With r2SCAN+rVV10, we obtain for a t-HfO2 (110) slab in vacuum (P42/nmc, 2 cation layers) (indexed on a 3.6 × 3.6 × 5.2 Å cell, in-plane lattice relaxed, with areas as cut, bare) (remark: not checked against measurements) an energy of the crystal that it was cut from relative to the bulk monoclinic (P21/c) phase of 127.8 meV per cation.